Simulation summary

Q: What does r²SCAN give for an O atom (neighbours Ga at 1.84 Å (which has 4 O), Zn at 2.01 Å (4 O), Zn at 2.08 Å (4 O), Zn at 2.10 Å (4 O); 2.9 Å from the defect) at interstitial H (charge -1; as H on metal; nearest metals Zn at 1.6 Å, In at 1.9 Å, Zn at 2.9 Å, In at 3.1 Å and Ga at 3.2 Å) in amorphous InGaZnO4 (cooled at 270 K/ps) (remark: not checked against measurements; a learned potential made the glass; usually not the lowest form at this charge; without the cell's charged background, about 0.2 eV higher per unit of positive charge; with the core hole its sign may differ)?
A: The initial-state O 1s binding-energy shift (relative to its element's mean in the defect-free film) is 0.28 eV and the initial-state O 1s binding-energy shift (relative to the same atom without the defect) is 0.43 eV.